First-principles data

| Compound | Space group | Case | Method | Remark | Result |
|---|---|---|---|---|---|
| RhAl | Pm-3m | freestanding 1.05 nm thick membrane with (110) surface orientation, made, slab of 5 atomic layers, ordered N adlayer (8 atoms/nm²) on the top surface, 300 K, transport along [1-10] | r2SCAN | not checked against measurements; magnetic here, unlike the bulk, perhaps spuriously; functionals differ widely on its moments; the adsorbed layer is unstable against desorbing as molecules | width-normalised ballistic conductance for a chemical potential shift of -0.2 eV 6.46 G₀/nm; width-normalised ballistic conductance for a chemical potential shift of -0.1 eV 5.79 G₀/nm; width-normalised ballistic conductance for a chemical potential shift of +0.1 eV 4.54 G₀/nm; width-normalised ballistic conductance for a chemical potential shift of +0.2 eV 4.53 G₀/nm |
| TiN | Fm-3m | freestanding 0.75 nm thick membrane with (110) surface orientation, made, 5-atomic-layer film with current flowing along [1-10] at 300 K | RPBE on rescaled r2SCAN geometries | not checked against measurements | width-normalised ballistic conductance for a chemical potential shift of -0.2 eV 7.94 G₀/nm; width-normalised ballistic conductance for a chemical potential shift of -0.1 eV 8.07 G₀/nm; width-normalised ballistic conductance for a chemical potential shift of +0.1 eV 9.38 G₀/nm; width-normalised ballistic conductance for a chemical potential shift of +0.2 eV 8.87 G₀/nm |
| Cu | Fm-3m | freestanding 3.1 nm thick membrane with (111) surface orientation, made, slab of 15 atomic layers, ordered F adlayer (9 atoms/nm²) on the top surface, 300 K, transport along [10-1] | RPBE on rescaled r2SCAN geometries | not checked against measurements | width-normalised ballistic conductance for a chemical potential shift of -0.2 eV 34.8 G₀/nm; width-normalised ballistic conductance for a chemical potential shift of -0.1 eV 35.8 G₀/nm; width-normalised ballistic conductance for a chemical potential shift of +0.1 eV 35.5 G₀/nm; width-normalised ballistic conductance for a chemical potential shift of +0.2 eV 36.5 G₀/nm |
| CuAl2 | I4/mcm | freestanding 0.5 nm thick membrane with (100) surface orientation, made, 5-layer slab, Al-terminated on both sides, outermost Al–Al interlayer spacing 1.09 Å before relaxation, transport along [001] at 300 K | RPBE on rescaled r2SCAN geometries | not checked against measurements | ballistic conductance normalised to width 9.33 G₀/nm; ballistic conductance normalised to cross-sectional area 1.42 ×10¹⁵ S/m²; ballistic conductance per unit area normalised by its bulk value 1.26; ratio of electrical conductivity to that of the bulk for a common constant relaxation time 1.08 |